Computed values

BaPd2Tl2 [I4/mmm] / r2SCAN / formation energy: -0.44 eV per atom
NaMgBi [P6₃mc] / r2SCAN / formation energy: -0.50 eV per atom
Cd3AsCl3 [P-3m1] / r²SCAN+rVV10 / formation energy: -0.96 eV per atom
BaPbTi₂O₆ [Amm2] / r2SCAN / formation energy: -2.97 eV per atom
BaNiO₂ [Cmcm] / r2SCAN / formation energy: -2.06 eV per atom
LiInI [C2/m] / r2SCAN / formation energy: -0.83 eV per atom
Th6Pd5Ag3 [R3] / r2SCAN / formation energy: -0.53 eV per atom
SrICl [Pnma] / r²SCAN+rVV10 / formation energy: -2.47 eV per atom
SrPtAs [P2₁3] / PBEsol / formation energy: -0.98 eV per atom
MoIrB [P6̄2m] / PBE / formation energy: -0.21 eV per atom
CaPd₂I₆ [C2/m] / r²SCAN+rVV10 / formation energy: -0.66 eV per atom
TlCuBe₂Te₄ [I4̄] / r2SCAN / formation energy: -0.29 eV per atom